Calculated properties

[DFT (r2SCAN)] Pb8S7Se (space group P2/m), Sb substituting for Pb (site 4 of 4), 6.25% Sb: unit cell dimension a = 7.323 angstrom, b-axis length = 4.265 angstrom, c = 14.08 angstrom, average distance from the impurity site to the 6 nearest atoms = 2.897 angstrom, atomic volume change ΔΩ/Ω_0 = 0.246 %
[rev-vdW-DF2] TiMoTe4 (space group P-6m2), Sb dopant on a Te site (next to 3 Mo), under +1.5% of biaxial strain in the (0001) plane, 6.25% Sb: unit cell dimension a = 3.691 angstrom, c = 13.48 angstrom, average distance from the impurity site to the 3 nearest atoms = 2.774 angstrom, atomic volume change ΔΩ/Ω_0 = -0.951 %
[DFT (PBE)] C15 NbCr2, Mo dopant on a Cr site, 1 in 16: unit cell dimension a = 6.981 angstrom, average distance from the impurity site to the 6 nearest atoms = 2.525 angstrom, atomic volume change ΔΩ/Ω_0 = 1.502 %
[DFT (r2SCAN)] cubic titanium hydride, Sn dopant on a Ti site, 1 in 16: unit cell dimension a = 4.452 angstrom, average distance from the impurity site to the 8 nearest atoms = 2.579 angstrom, atomic volume change ΔΩ/Ω_0 = 2.909 %
[DFT (PBE)] HfTa2NbC4 (space group Cmmm): unit cell dimension a = 6.389 angstrom, b-axis length = 9.034 angstrom, c = 3.190 angstrom
[PBE+D3(BJ)] bismuth telluride (Bi2Te3) (space group R-3m): unit cell dimension a = 4.387 angstrom, c = 30.26 angstrom, crystallographic density D_x = 7.909 g cm⁻³, mean nearest-neighbour (NN) spacing = 3.104 angstrom, mean interlayer distance = 10.09 angstrom [measured: a = 4.38 Å (trigonal), density = 7.86 g/cm³ (tetradymite structure, from X-ray cell)]
[DFT (PBE)] ordered Cd0.25Zn0.75O (space group P-4m2), La dopant on a Cd site, 1 in 4: unit cell dimension a = 3.388 angstrom, c = 9.580 angstrom, average distance from the impurity site to the 4 nearest atoms = 2.285 angstrom, atomic volume change ΔΩ/Ω_0 = 2.355 %
[DFT (r2SCAN)] Pb4SeSTe2 (space group P4/mmm): unit cell dimension a = 4.476 angstrom, c = 6.333 angstrom, crystallographic density D_x = 7.819 g cm⁻³, mean nearest-neighbour (NN) spacing = 3.165 angstrom, mean bond length at the Se site for 6-fold coordination = 3.166 angstrom, mean bond length at the S site for 6-fold coordination = 3.166 angstrom
[DFT (r2SCAN)] RbLi2H3 (space group P-3m1), Mg dopant on a Li site, 1 in 8: unit cell dimension a = 3.282 angstrom, c = 8.576 angstrom, average distance from the impurity site to the 6 nearest atoms = 2.061 angstrom
[DFT (PBEsol)] ordered W0.25Mo0.75N (space group P-6m2), O dopant on a N site (next to 3 Mo and 3 W), 6.25% O: unit cell dimension a = 2.837 angstrom, c = 11.40 angstrom, average distance from the impurity site to the 6 nearest atoms = 2.233 angstrom, atomic volume change ΔΩ/Ω_0 = 0.485 %
[DFT (PBE)] ScPb2NbO6 (space group Pmm2): unit cell dimension a = 4.006 angstrom, b-axis length = 8.083 angstrom, crystallographic density D_x = 7.413 g cm⁻³, mean nearest-neighbour (NN) spacing = 2.038 angstrom, mean bond length at the Sc site for 5-fold coordination = 2.080 angstrom
[DFT-LDA] tungsten monoboride (WB) (space group C2/c): unit cell dimension a = 4.385 angstrom, b-axis length = 4.385 angstrom, c = 8.670 angstrom
[DFT (PBE)] Sr2In2GaPb (space group P3m1), Al dopant on a Ga site, 1 in 4: unit cell dimension a = 5.006 angstrom, c = 8.535 angstrom, average distance from the impurity site to the 3 nearest atoms = 2.916 angstrom, atomic volume change ΔΩ/Ω_0 = -2.307 %
[DFT (PBE)] Ga5AlAsSb5 (space group Cm), Sn substituting for Ga (site 4 of 5), 20% Sn: unit cell dimension a = 16.25 angstrom, b-axis length = 4.434 angstrom, c = 10.53 angstrom, average distance from the impurity site to the 4 nearest atoms = 2.822 angstrom, atomic volume change ΔΩ/Ω_0 = 5.140 %
[DFT (PBEsol)] ordered Mg0.4Zn0.6O (space group Cm), Al dopant on a Zn site (site 3 of 3), 1 in 9: unit cell dimension a = 10.73 angstrom, b-axis length = 3.240 angstrom, c = 7.875 angstrom, average distance from the impurity site to the 4 nearest atoms = 1.802 angstrom, atomic volume change ΔΩ/Ω_0 = 0.051 %
[DFT (PBE)] Ta2NbC3 (space group I4/mmm): unit cell dimension a = 3.163 angstrom, c = 13.46 angstrom, crystallographic density D_x = 12.11 g cm⁻³, mean nearest-neighbour (NN) spacing = 2.222 angstrom, minimum distance between any two atoms = 2.207 angstrom
[DFT (r2SCAN)] HfReSi (space group P-62m), Ga substituting for Si (9-fold site), 16.7% Ga: unit cell dimension a = 6.967 angstrom, c = 3.371 angstrom, average distance from the impurity site to the 9 nearest atoms = 2.707 angstrom, atomic volume change ΔΩ/Ω_0 = 0.766 %
[DFT (PBEsol)] Mg2HfSiAs4 (space group I-4), In dopant on a Si site, 1 in 4: unit cell dimension a = 5.909 angstrom, c = 11.82 angstrom, average distance from the impurity site to the 4 nearest atoms = 2.629 angstrom, atomic volume change ΔΩ/Ω_0 = 1.737 %
[DFT (PBEsol)] ScAlN2 (space group R-3m), C substituting for N, 1 in 14: unit cell dimension a = 3.047 angstrom, c = 14.70 angstrom, average distance from the impurity site to the 6 nearest atoms = 2.157 angstrom, atomic volume change ΔΩ/Ω_0 = 0.940 %
[DFT (PBEsol)] WCo (space group P-6m2): unit cell dimension a = 2.693 angstrom, c = 4.163 angstrom, crystallographic density D_x = 15.42 g cm⁻³, mean nearest-neighbour (NN) spacing = 2.598 angstrom, minimum distance between any two atoms = 2.598 angstrom
[DFT (PBE)] rhombohedral BaTiO3 (space group R3m), N substituting for O, 8.33% N: unit cell dimension a = 5.752 angstrom, c = 7.100 angstrom, avg. dopant–NN distance = 2.017 angstrom, atomic volume change ΔΩ/Ω_0 = 0.663 %
[rev-vdW-DF2] ordered MoSe0.5Te1.5 (space group Pmn21): unit cell dimension a = 3.486 angstrom, b-axis length = 6.033 angstrom, c = 13.93 angstrom, crystallographic density D_x = 7.411 g cm⁻³, mean nearest-neighbour (NN) spacing = 2.641 angstrom, mean interlayer distance = 6.964 angstrom
[DFT (r2SCAN)] ordered WTe1.5S0.5, two-dimensional crystal: unit cell dimension a = 6.894 angstrom, b-axis length = 11.97 angstrom, mean nearest-neighbour (NN) spacing = 2.564 angstrom, thickness between the outermost atoms = 3.850 angstrom, mean nearest-neighbor distance d_NN(W) = 2.410 angstrom
[DFT (PBEsol)] GaAlAs2 (space group P3m1), Sn substituting for Ga (site 3 of 3), 1 in 9: unit cell dimension a = 4.034 angstrom, c = 19.90 angstrom, average distance from the impurity site to the 4 nearest atoms = 2.654 angstrom, atomic volume change ΔΩ/Ω_0 = 1.712 %